Calculations on the recoil ejection of SiH3 from the surface of Si(111), with one H on each top Si atom, then modified (added H: 5.2 per nm²) (outward momentum normal to the surface imparted to the entire SiH₃ moiety, attached via 1 Si–Si bond with its Si lying 0.55 Å beneath the topmost atom, 1.15 nm² simulation cell, 0 K) with r²SCAN molecular dynamics (remark: not checked against measurements) yield an outward translational energy of desorbed SiH₃ (estimated, 3.931 eV recoil) of 0.17 eV and an outward translational energy of desorbed SiH₃ (estimated, 4.395 eV recoil) of 0.75 eV.